Compound & Space group & System & Method & Average DOS within approximately ±0.2 eV of the Fermi level [states/eV per atom] & Spin polarization around the Fermi energy [%] & Largest local spin magnetic moment μ_spin [μ_B] & Elastic strain energy [meV/atom] & σ (uniaxial, tension positive) [GPa] \\
\hline
Ce2Cl3Br3 & Pm & -1.2% uniaxial strain along [010] & DFT-PBE & 1.496 & 100 & 0.985 & 0.151 & -0.314 \\